Compound & Case & Functional & Remark & Adsorption energy (negative if bound) [eV] \\
\hline
SiHMe3 adsorbed on α-cristobalite SiO2(101) with 4.9 single silanols per nm² & coverage 0.61 per nm², intact & HSE06-D3//r²SCAN+rVV10 & the same calculation in r2SCAN+rVV10 missed its lab check & -0.49 \\